Computed values

corundum-type In$_2$O$_3$, neutral O vacancy, supercell of 30 atoms | PBEsol | avg. 1NN radial relaxation around the defect (+ outward, − inward) -0.072 angstrom | largest displacement of a host atom 0.234 angstrom
zinc-blende AlN, (110)-oriented surface, film 6.2 angstroms in thickness | PBEsol | average nearest-neighbor distance 1.824 angstrom | distance between the top and bottom atomic planes of the slab 4.625 angstrom | shortest nearest-neighbor distance 1.788 angstrom
LaTaO$_4$ (Cmc2$_1$), (010)-oriented surface, film 7.5 angstroms in thickness | PBE | surface formation energy 0.64 J m-2
Sn, thin (111)-oriented layer, ~8 Å thick | PBEsol | lattice constant a 3.343 angstrom | average nearest-neighbor distance 3.156 angstrom | thickness d from the bottommost to the topmost atom 4.993 angstrom